compound	space group	system	method	remark	result
SnAl₂	Immm	under biaxial strain of +0.8% in the (010) plane	PET-OMAD-S (machine-learned potential)	-	energy relative to the unstrained cell 0.627 meV/atom; mean in-plane stress, positive in tension 0.628 GPa
MgTe₃	P4̄2₁m	-	HSE06@PBE	-	calculated band gap 0.95 eV
cubic CsGeBr₃	Pm3̄m	-	GW (G₀W₀@LDA)	-	calculated band gap 1.31 eV
InGaS₂	R3m	under biaxial strain of +1% in the (0001) plane	r2SCAN+D4	-	calculated smallest direct gap 1.165 eV
Al₃Sb₂As	P3m1	-	r2SCAN	-	calculated band gap 0.76 eV
InGa₃O₆	Cm	under biaxial strain of +1% in the (010) plane	PET-OMat-S (machine-learned potential)	-	volume 12.5 Å³/atom
SnGeSi₂O₈	P3	under an applied pressure of 2 GPa	r2SCAN	-	change in volume -4.956 %
IrRh₂	P3̄m1	under biaxial strain of -1.6% in the (0001) plane	PET-MAD-S 1.6 (machine-learned potential)	-	volume 13.6 Å³/atom
B2 ScAg	-	-	PBEsol	doubtful	mean Fermi velocity 4.466 10⁵ m/s
MnFe₄Pt₂Ni₃	Pm	under uniaxial strain of +1% in the [010] direction, other dimensions fixed	PBE	-	density of states within about 0.2 eV of the Fermi level 0.701 states/eV per atom; spin polarisation near the Fermi level -44.22 %; largest spin moment on one atom 3.393 μB; energy relative to the unstrained cell 1.025 meV/atom; uniaxial stress, positive in tension 2.853 GPa
NaN3	C2/m	at 1.5 GPa	rev-vdW-DF2	-	mean electron mass 1.06 m_e
VMoSi₄	F222	-	PBEsol	-	volume 12.9 Å³/atom
LaTaO₄	Pmn2₁	-	LDA	-	calculated band gap 3.83 eV
KBiO₂	R3̄m	under an applied pressure of 5 GPa	r2SCAN+D3(BJ)	-	mean electron mass 0.35 m_e
hexagonal BaTiO3	P63/mmc	-1% uniaxial strain along [1-100]	PBE	-	lowest optical phonon at the zone centre (negative if imaginary) -158.9 cm⁻¹
NbMo3	Cmmm	-	SevenNet-l3i5 (machine-learned potential)	without LO-TO splitting	top optical phonon 222 cm-1